DFT-PBEsol run on BaSb2Bi in No. 12 finished: calculated band gap = 0.00 eV
DFT-PBEsol run on yttrium rhodium nickel boride (YRh2NiB) in No. 123 (remark: without LO-TO splitting) finished: highest-frequency Γ mode without LO–TO splitting = 547 cm⁻¹
WC run on Zr2TiAu in P4/mmm finished: calculated band gap = 0.00 eV
WC run on Sc3RuPt2 in P4/mmm finished: electronic DOS in a window of about ±0.2 eV centered on the Fermi energy = 0.378 states/eV per atom
DFT-PBEsol run on ordered Si0.5Sn0.25Ge0.25 in No. 9, uniaxial [001] strain of +1% (remark: without LO-TO splitting) finished: highest-frequency Γ mode without LO–TO splitting = 473 cm⁻¹
DFT-r2SCAN run on Na2SiSO6 in No. 146 finished: electron effective mass = 0.63 mₑ
DFT-r2SCAN run on scandium indium gallium nitride (ScInGa2N4) in No. 156, at p = 3 GPa finished: ΔV/V_0 = -1.768 %
r2SCAN+SOC run on calcium gallium arsenide (Ca3Ga2As4) in No. 15 finished: electron effective mass = 0.36 mₑ
DFT-HSE06 run on Pd2AgSn2 in P-3m1 finished: calculated band gap = 0.00 eV
DFT-HSE06 run on intermetallic Y2Cu2In in No. 71 finished: calculated band gap = 0.00 eV
PBEsol+D3 run on GaAl2P2As in No. 119 (remark: doubtful) finished: electron effective mass = 0.33 mₑ
DFT-PBEsol run on PbZn3Se2STe in Cm finished: electron effective mass = 0.23 mₑ
optB88-vdW run on intermetallic TaPt8 in No. 139 finished: formation energy from the elements = -0.42 eV per atom
DFT-PBEsol run on Hf3CO2 in No. 71, (001) biaxial strain, ε_∥ = +2%, ε_⊥ = 0 finished: electronic DOS in a window of about ±0.2 eV centered on the Fermi energy = 0.353 states/eV per atom, energy difference ΔE with respect to the unstrained lattice = 15.05 meV/atom, average in-plane normal stress (+ tensile, − compressive) = 9.484 GPa
HSEsol run on intermetallic CaMgNi4 in No. 216 (remark: doubtful: a missing or small moment may come from starting with too little spin, or none) finished: electronic DOS in a window of about ±0.2 eV centered on the Fermi energy = 0.671 states/eV per atom
PBEsol+D3(BJ) run on MgP4O8 in No. 2 (remark: doubtful) finished: hole effective mass (harmonic mean over directions) = 1.868 mₑ